Calculated properties

We ran BEEF-vdW on FeB-type LaSi in Pnma and found that its ΔEf is -0.7 eV per atom. In experiments on LaSi (Pnma), the formation enthalpy is -130 kJ/mol (298 K). When alpha-Ce3Al is calculated with HSE06, the ΔEf is -0.3 eV per atom. In experiments on it, the formation enthalpy is -22 kcal/mol (298 K).